Compound	Space group	Case	Method	Remark	Energy of formation [eV]
P2Ta	I4/mmm	neutral B interstitial defect, 27-atom host supercell, P-rich regime	MACE-MPA-0 (machine-learned potential)	-	2.54
N3Nb2Ta	P-6m2	neutral antisite Nb on the Ta sublattice, 24-atom supercell, referenced to the pure elements	MACE-MPA-0 (machine-learned potential)	-	0.04
Li4O4Ti	Cmcm	neutral O vacancy (site 2 of 2), 36-atom supercell, referenced to the pure elements	PBE	-	6.24
Cu7Zn	P2/m	neutral Zn vacancy, 32-atom host supercell, Zn-rich regime	PBEsol	-	1.25
HgPbS2	R3m	neutral antisite Hg on the Pb sublattice, 28-atom supercell, referenced to the pure elements	LDA	doubtful: it includes the strain energy of another functional's geometry	0.69
O4PbSn3	-	neutral Sn vacancy (site 2 of 2) in a sheet, 32-atom supercell, referenced to the pure elements	PBEsol	-	2.80
Zr2InC MAX phase	P63/mmc	neutral Zr interstitial, 32-atom cell, from the pure elements	PBEsol	-	3.79
GeSi7	R3	neutral antisite Si on the Ge sublattice, 32-atom host supercell, Ge-rich regime	r²SCAN	doubtful: it includes the strain energy of another functional's geometry	-0.27
F4FeMg	Cmmm	neutral Mg vacancy, 24-atom supercell, referenced to the pure elements	PBE	doubtful: it includes the strain energy of another functional's geometry	4.20
Al6NbW	Cmmm	neutral Al vacancy (site 2 of 3), 32-atom supercell, referenced to the pure elements	r²SCAN	-	1.00
O9Pb3Ti2Zr	P4mm	neutral Pb vacancy (site 3 of 3), 30-atom supercell, referenced to the pure elements	MACE-MPA-0 (machine-learned potential)	-	4.06
BiLuSbSc	R3m	neutral Lu vacancy, 28-atom supercell, referenced to the pure elements	PBE	doubtful	3.29